Task: estimate the SCAN result for caesium hexafluorotantalate in Fm-3m, no. 225.
Answer: enthalpy of formation -3.46 eV per atom

Q: What does hybrid DFT (HSE06) give for NaKTeBr4Cl2 in C2, no. 5?
A: The enthalpy of formation is -1.13 eV per atom.

Q: What does DFT (r2SCAN) give for In3Zr4Hf2Mg3 in P-1, no. 2?
A: The enthalpy of formation is -0.20 eV per atom.

Task: estimate the DFT (r2SCAN) result for Ga2V6C in Immm, no. 71.
Answer: enthalpy of formation -0.35 eV per atom

Q: What does DFT (PBEsol) give for HgGeO3 in R-3c, no. 167?
A: The enthalpy of formation is -1.09 eV per atom.

Q: What does hybrid DFT (HSE06) give for Ta4CN in C2/m, no. 12?
A: The enthalpy of formation is -0.87 eV per atom.

Q: What does MACE-MPA-0 (machine-learned potential) give for FeIrSrB2 in I-4m2, no. 119?
A: The enthalpy of formation is -0.36 eV per atom.

Q: What does DFT (LDA) give for PtIr3Mo4 in Cmm2, no. 35 (remark: doubtful: it includes the strain energy of another functional's geometry)?
A: The enthalpy of formation is -0.36 eV per atom.